monoclinic Na₂Ni₂PdSe₄ [C2/m] by HSE06 => formation energy from the elements -0.75 eV atom⁻¹
orthorhombic FeCoGe₄ [Cmmm] by LDA => electronic DOS in a window of about ±0.4 eV centered on the Fermi energy 0.525 states/eV per atom, spin polarisation of the electronic states near the Fermi level 6.38 %, maximum spin magnetic moment on a single atom 0.225 Bohr magnetons
HgMg2ZnSeTe3 [Amm2] by HSE06 => average volume per atom 31.1 Å^3/atom
BiGa2Al3As6 [P3m1] by PET-OMat-S (machine-learned potential) => average volume per atom 25.5 Å^3/atom